Crystal	Symmetry	Case	Theory	Remark	Result
H-covered Ge(100)-(2×1) at 1 ML (one H per dimer atom)	-	reaction Ge-H* + GaMe3 → Ge-Me* + GaHMe2 (ligand's swap with surface hydrogen), 1.28 nm² simulation cell	r2SCAN+rVV10	-	Ge–C distance for the bond formed in the reaction, in the product 1.98 Å
amorphous In-Ga-Zn oxide (In:Ga:Zn = 4:1:1)	-	O atom (neighbours Zn at 1.96 Å (which has 4 O), In at 2.13 Å (5 O), In at 2.16 Å (4 O), In at 2.24 Å (5 O); 2.76 Å from the defect) at an O vacancy holding one H (charge +1; as H on metal; the missing O was bonded to 3 In; nearest metals In at 2.1 Å, In at 2.2 Å, In at 2.2 Å, In at 3.0 Å and In at 3.5 Å)	LAK on r2SCAN geometries	such values missed their lab check; a learned potential made the glass	¹⁷O quadrupolar coupling constant C_Q 0.72 MHz; quadrupolar asymmetry parameter η_Q 0.39
SiH2(NEt2)2 adsorbed on fluorinated bixbyite In2O3(111), with 3.4 bridging F per nm²	-	coverage 0.56 per nm², intact	RPBE-D3//r2SCAN+rVV10	not checked against measurements; at best metastable, as a reacted form is lower in r2SCAN+rVV10; a bond of the surface opens	energy of adsorption, negative when adsorption is favorable -1.28 eV
Si2N2O	Cmc21	vanadium (V, which isn't a vacancy) on Si's site, charge -1, spin 1, about C1 symmetry, nucleus: Si with 1 O at 1.64 Å and 3 N at 1.67 to 1.74 Å, 3.2 Å from the atom with the most spin	DD-PBE0 on HSE06 geometries	-	integrated spin magnetization in the atom's Voronoi volume 0.007 electrons
individual gold atom adsorbed on the (111) surface of platinum under an equibiaxial compressive strain of 3%	-	-	transition-state theory on PBEsol	not checked against measurements; the adatom is partly embedded, or the surface buckles under it; probably depends on the cell's size; the prefactor is assumed, and may be tenfold off; only a scale, as the barrier is under 3 kT	k_hop per path along the easiest direction (T = 400 °C) 1e+12 s⁻¹
O vacancy decorated with 2 F atoms near the amorphous Al₂O₃/amorphous SiO₂ interface	-	1.7 Å from interface 1 on the amorphous SiO₂ side	HISS	one site in one model; includes a wider rearrangement of the stack; involves a charge at which the stack's own anions bond to each other; its depth differs with its charge; the same calculation in HSE06 missed its lab check	defect level (+2/+1) above E_V of a-Al₂O₃ 1.05 eV
C₂H₅(a) → C₂H₄(a) + H(a) on HfN(100)-Hf/N	-	-	RPBE//rev-vdW-DF2	-	E_a from the adsorbed reactant 1.19 eV
third intermediate in the aqueous oxidation of the Zn-S bond of Zn(OH)(H2O)2-SH (a cluster model of ZnS) by Br2	-	3 further explicit waters, etchant at 1 mol/L, multistep oxidation; at this point: with the bond whole and a new group other than water on the metal after the oxidant has split	B3LYP-D4/C-PCM	-	r(Zn–S_leaving) 2.307 Å; zinc–bromine distance in the new bond 2.427 Å; new bond–leaving group bond angle 115 °